formula & symmetry & theory & result \\
\hline
Ga2In3As5 & C2 & DFT-r2SCAN & minimum distance from As to its nearest neighbors 2.458 Å; largest As–ligand distance in the first coordination shell 2.646 Å \\
Pt6Pd & C2/m & PET-OMat-S (machine-learned potential) & shear modulus (VRH average) 42.48 GPa; Hill Young's modulus E_H 120.2 GPa; polycrystalline Poisson's ratio ν (Hill average) 0.414; longitudinal sound speed in the polycrystalline material 3.866 km s⁻¹; polycrystalline transverse sound velocity 1.477 km s⁻¹; elastic-constant Debye temperature T_D 199.8 K \\